{"formula": "Ti2ZnN", "sg": "R-3m, rhombohedral", "xc": "optB88-vdW", "density of states N(E) averaged over approximately EF ± 0.2 eV [states/eV per atom]": 0.718, "average Fermi velocity [10⁵ m/s]": 2.661}
{"formula": "CdCu3O4", "sg": "R3m, rhombohedral", "xc": "vdW-DF3-opt2", "density of states N(E) averaged over approximately EF ± 0.2 eV [states/eV per atom]": 0.957}
{"formula": "ZrRhPtAu", "sg": "Pmmm, orthorhombic", "xc": "DFT-LDA", "density of states N(E) averaged over approximately EF ± 0.2 eV [states/eV per atom]": 0.111}
{"formula": "AlB2-type hafnium diboride", "case": "under uniaxial strain of -1% in the [1-100] direction", "xc": "rSCAN", "density of states N(E) averaged over approximately EF ± 0.2 eV [states/eV per atom]": 0.090, "E_strained − E_unstrained [meV/atom]": 1.827, "axial stress under uniaxial loading (tensile positive) [GPa]": -6.092}
{"formula": "Ti2MoAl", "sg": "Fm-3m, cubic", "xc": "SCAN", "density of states N(E) averaged over approximately EF ± 0.2 eV [states/eV per atom]": 0.645, "average Fermi velocity [10⁵ m/s]": 3.234}
{"formula": "Y3Pt2Ga", "sg": "P4/mmm, tetragonal", "xc": "r2SCAN meta-GGA", "density of states N(E) averaged over approximately EF ± 0.2 eV [states/eV per atom]": 0.537}
{"formula": "SrNiGe2", "sg": "R-3m, rhombohedral", "xc": "r2SCAN meta-GGA", "density of states N(E) averaged over approximately EF ± 0.2 eV [states/eV per atom]": 0.310, "average Fermi velocity [10⁵ m/s]": 6.946, "polarization-averaged intraband plasma energy [eV]": 4.551, "unscreened plasma energy in the basal plane [eV]": 5.059, "c-axis unscreened plasma energy [eV]": 3.309, "bulk resistivity × MFP, directional mean [10⁻¹⁶ Ω m²]": 17.44}
{"formula": "CGe4Si", "sg": "P3m1", "xc": "MGGAC", "density of states N(E) averaged over approximately EF ± 0.2 eV [states/eV per atom]": 0.059}
{"formula": "SrRhSi6", "sg": "P4/mmm, tetragonal", "case": "fixed SrRhAl6 cell", "xc": "r2SCAN meta-GGA", "remark": "doubtful: a control may not isolate what it is meant to, or may not be quite as described", "density of states N(E) averaged over approximately EF ± 0.2 eV [states/eV per atom]": 0.282}
{"formula": "GeSi6C", "sg": "P-42m, tetragonal", "xc": "rMGGAC", "density of states N(E) averaged over approximately EF ± 0.2 eV [states/eV per atom]": 0.012}
{"formula": "ScCuSn", "sg": "P6_3mc, hexagonal", "xc": "r2SCAN-L", "density of states N(E) averaged over approximately EF ± 0.2 eV [states/eV per atom]": 0.187}
{"formula": "TiPt6Pd", "sg": "P4/mmm, tetragonal", "case": "at p = 5 GPa", "xc": "rMS-RPBEl", "density of states N(E) averaged over approximately EF ± 0.2 eV [states/eV per atom]": 0.870}